Simulation summary

[RPBE ΔSCF on r2SCAN+rVV10 geometries] bare RuAl(110) surface, surface Ru atom (bonded to 6 Al and 4 Ru, and to Cl of the adsorbate; level with the adsorbate-free surface's top heavy atom; one of 3 alike) beside reacted MoOCl4 (split into Cl3MoO (on Al and Ru) and Cl (on Al and Ru)), coverage 1.00 per nm² (remark: its lab check passed, but had no case like this; its calibration, in a metal, may not carry over; other products may be lower): Fermi-referenced Ru 3d5/2 XPS binding energy calibrated to a single measured peak = 278.66 eV
[PBEsol ΔSCF on r2SCAN+rVV10 geometries] bare Ru(0001) slab, surface Ru atom (bonded to 9 Ru, and to I of the adsorbate; level with the adsorbate-free surface's top heavy atom; one of 9 alike) beside reacted TiI4 (split into I3Ti (on Ru) and I (on Ru)), coverage 0.99 per nm² (remark: its lab check passed, but had no case like this; other products may be lower): Fermi-referenced Ru 3d5/2 XPS binding energy calibrated to a single measured peak = 279.69 eV, Ru 3d5/2 binding energy shift relative to the substrate peak = -0.30 eV
[PBEsol ΔSCF on r2SCAN+rVV10 geometries] bare Ir(111) slab, Ru atom (in O3Ru; bonded to 3 O, and to Ir of the surface) of reacted RuO4 (split into O3Ru (on Ir) and O (on Ir)), coverage 0.98 per nm² (remark: its lab check passed, but had no case like this; its calibration, in a metal, may not carry over; other products may be lower; less sure for a transition metal in a compound): Fermi-referenced Ru 3d5/2 XPS binding energy calibrated to a single measured peak = 281.69 eV
[HSE06 ΔSCF on r2SCAN+rVV10 geometries] a-SiO2 (4.1 OH/nm²), Ru atom (in a molecule with no bond to the surface; bonded to 10 C) of intact adsorbed (benzene)(1,3-cyclohexadiene)ruthenium, coverage 0.69 per nm² (remark: its lab check passed, but had no case like this; one small patch, and a learned potential made the glass; the surface is metastable, as it has a lower form; its calibration, in a metal, may not carry over; less sure for a transition metal in a compound): Ru 3d5/2 core ionization energy (relative to the vacuum level of the surface with no adsorbate, calibrated using one experimental peak) = 285.45 eV
[PBEsol ΔSCF on r2SCAN+rVV10 geometries] gaseous ruthenium tetroxide (RuO4), Ru atom (bonded to 4 O), isolated molecule (remark: its lab check passed, but lacked some of these elements; its calibration, in a metal, may not carry over; functionals disagree widely; less sure for a transition metal in a compound): Ru 3d5/2 core ionization energy (vacuum-level reference, calibrated using one measured peak) = 294.84 eV